Calculated properties

According to r²SCAN, CrRh2Ir [P4/mmm] has a nearest neighbours (Cr–Ir) of 2.68 Å and a nearest neighbours (Rh–Rh) of 2.68 Å.